molybdenum ditelluride (MoTe$_2$), 2D slab, bilayer, 180° twist, Te on top of Mo | r2SCAN meta-GGA | theoretical smallest direct gap 1.134 eV
cadmium(II) iodide (CdI$_2$), 2D slab, parallel bilayer, I-on-Cd stacking | revPBE+D3(BJ)+SOC | theoretical smallest direct gap 2.195 eV
WS2, sheet | HSE06 hybrid DFT | theoretical smallest direct gap 2.386 eV
GeBi$_2$Te$_4$, 2D slab, 2L, θ = 0°, Te aligned over a deeper Te atom | rev-vdW-DF2 | theoretical smallest direct gap 0.636 eV
indium monotelluride (InTe), 2D slab, bilayer, 180° twist, Te on top of Te | r2SCAN meta-GGA | theoretical smallest direct gap 1.666 eV
ZrSSe, 2D slab | HSE06@PBE | theoretical smallest direct gap 2.319 eV
MoSeTe, sheet, two layers, turned 180°, Se over Te | HSE06 hybrid DFT | theoretical smallest direct gap 1.297 eV
GaSe, sheet, two layers, parallel, Se over Ga | HSE06 hybrid DFT | theoretical smallest direct gap 2.544 eV
Sb$_2$SeTe$_2$, 2D slab, bilayer, 180° twist, Te on top of Sb | HSE06@PBE | theoretical smallest direct gap 0.679 eV
ordered In$_{0.5}$Ga$_{0.5}$S, 2D slab, bilayer, 180° twist, S on top of S | HSE06 hybrid DFT | theoretical smallest direct gap 2.632 eV
tin(IV) sulfide (SnS$_2$), 2D slab | HSE06+D3(BJ) | theoretical smallest direct gap 2.719 eV
platinum(IV) sulfide (PtS$_2$), 2D slab, 180°-twisted bilayer with S directly above non-interfacial S | PBE+D3(BJ) | theoretical smallest direct gap 1.405 eV